Computed values

Task: estimate the r²SCAN+rVV10 shifted to the HSE06 gap result for Ba3AsN (space group P63/mmc).
Answer: index of refraction at 589 nm for light polarized perpendicular to the c-axis 3.58 and real part of the refractive index for E ∥ c at 589 nm 3.53

Task: estimate the r²SCAN shifted to the HSE06 gap result for Sr2Ir(OH)8 (space group P21/c).
Answer: refractive index at 589 nm for light polarized nearly perpendicular to the ab plane 1.81, refractive index n_b at 589 nm 1.84 and refractive index at 589 nm for light polarized at 6° to a 1.96

As measured, Cu[B(OH)4]Cl (P4/n) has a refractive index of 1.691 (bandylite, at 589 nm, in the basal plane) and a refractive index of 1.641 (bandylite, at 589 nm, along c).
Q: What does r²SCAN shifted to the HSE06 gap give for bandylite (Cu[B(OH)4]Cl)?
A: The index of refraction at 589 nm for light polarized perpendicular to the c-axis is 1.69 and the real part of the refractive index for E ∥ c at 589 nm is 1.60.

Q: What does r²SCAN shifted to the HSE06 gap + SOC give for Na5I4Br (space group I4/mmm)?
A: The index of refraction at 589 nm for light polarized perpendicular to the c-axis is 1.87 and the real part of the refractive index for E ∥ c at 589 nm is 1.86.

Task: estimate the r²SCAN+rVV10 shifted to the HSE06 gap result for CaIn2P2 (space group R-3m).
Answer: index of refraction at 589 nm for light polarized perpendicular to the c-axis 3.59 and real part of the refractive index for E ∥ c at 589 nm 3.94

Task: estimate the r²SCAN+rVV10 shifted to the HSE06 gap result for Cs5CuPoO2 (space group P4/mmm).
Answer: index of refraction at 589 nm for light polarized perpendicular to the c-axis 1.99 and real part of the refractive index for E ∥ c at 589 nm 2.06

Task: estimate the r²SCAN+rVV10 shifted to the HSE06 gap result for C20H20O6 (space group P-1).
Answer: refractive index at 589 nm for light polarized at 56° to a 1.55, refractive index at 589 nm for light polarized at 36° to a 1.81 and refractive index n for 589 nm light polarised at 29° to the c axis 1.87

Task: estimate the r²SCAN+rVV10 shifted to the HSE06 gap result for Pb3In2Br8 (space group C2/m).
Answer: refractive index n_b at 589 nm 2.26, refractive index n for 589 nm light polarised at 35° to the c axis 2.29 and refractive index at 589 nm for light polarized at 54° to a 2.38